Simulation summary

Compound & System & Functional & Remark & Result \\
\hline
hydroxylated In$_{2}$O$_{3}$ (bixbyite) (111), 3.4 bridging OH/nm^2 & reaction O-H* + In(EtCp) → O-In* + EtCpH (first ligand exchange), 1.78 nm² cell & transition-state theory on rev-vdW-DF2//r2SCAN+rVV10 & r2SCAN+rVV10 missed its lab check on barriers; a higher saddle may lie on the way; the products lie above the transition state & log10 of the rate constant of crossing the barrier in s⁻¹ (from the adsorbed state, 100 °C) -6.2; log10 of the rate constant of crossing the barrier in s⁻¹ (from the adsorbed state, 200 °C) -2.1; log10 of the rate constant of crossing the barrier in s⁻¹ (from the adsorbed state, 300 °C) 0.5; log10 of the rate constant of crossing the barrier in s⁻¹ (from the adsorbed state, 400 °C) 2.4 \\
β-Si3N4(0001) with 6.0 OH and 6.0 NH per nm² & etch step (*N)2(*NH)SiF + HF(g) + NH3(g) → (*N)(*NH)SiF2 + *NH + NH3(g) (HF breaking the Si-N back bond (to *N), with NH3 as the proton's relay), 1.50 nm² cell & transition-state theory on rev-vdW-DF2//r2SCAN+rVV10 & r2SCAN+rVV10 missed its lab check on barriers; a proton is already shared or passed in the adsorbed state; the products lie above the transition state; the surface is metastable, as it has a lower form & log10 of the rate constant of crossing the barrier in s⁻¹ (from the adsorbed state, 25 °C) -5.3 \\
low-cristobalite SiO$_{2}$(101) carrying 4.9 single (Q³) SiOH groups per 100 Å² & reaction O-Si(OH)(OEt)2* + H2O → O-Si(OH)2(OEt)* + EtOH (co-reactant's ligand exchange; following O-H* + Si(OEt)4 → O-Si(OEt)3* + EtOH and then O-Si(OEt)3* + H2O → O-Si(OH)(OEt)2* + EtOH; the grafted Si is bonded to one O of the surface), 1.63 nm² cell & transition-state theory on HSE06-D3(BJ)//r2SCAN+rVV10 with a CCSD(T) cluster correction & r2SCAN+rVV10 missed its lab check on barriers; a higher saddle may lie on the way & log10 of the rate constant of crossing the barrier in s⁻¹ (from the adsorbed state, 300 °C) 0.0; log10 of the rate constant of crossing the barrier in s⁻¹ (from the adsorbed state, 400 °C) 1.7 \\
clean (110) surface of InAs & reaction Te(C2H5)2(g) → TeC2H5* + C2H5* (dissociative adsorption; TeC2H5 goes to the In atom and C2H5 to the As atom) at two bonded surface atoms (bare In and bare As), 1.57 nm² cell & transition-state theory on ωB97M-V//r2SCAN+rVV10 & r2SCAN+rVV10 missed its lab check on barriers & log10 of the rate constant of crossing the barrier in s⁻¹ (from the adsorbed state, 400 °C) -3.2; log10 of the rate constant of crossing the barrier in s⁻¹ (from the adsorbed state, 550 °C) -0.1; log10 of the rate constant of crossing the barrier in s⁻¹ (from the adsorbed state, 700 °C) 2.0 \\